DFT results

rVV10 run on MgSc2Br6 [C2/m], two-dimensional structure, 2-layer slab finished: energy of cleavage = 0.29 J/m²